Calculated properties

- α-cristobalite SiO2(101) with 4.9 single silanols per nm², band of the bend of CH bonded to two C and Ru (mixed with the C-C stretch of CH bonded to two C and Ru; the 2nd highest in wavenumber of 3 such; 3 modes per cell) at the reacting site before the step O-Ru(EtCp)* + N2H4 → O-Ru(NHNH2)* + EtCpH (earlier: Ru(EtCp)(dmpd) binds at O-H and loses dmpd as Hdmpd; dmpd = 2,4-dimethylpentadienyl), 1.6 nm² cell: GGA-PBEsol (remark: such values missed their lab check in r2SCAN+rVV10; another conformer than in r2SCAN+rVV10) intensity-weighted band center in the harmonic approximation 995 cm-1